DFT results

Y(SeO3)2 [P21/c] by DFT-r2SCAN → average Bader volume of Y 12.3 Å³, average Bader volume of Se 14.0 Å³, average Bader volume of O 15.1 Å³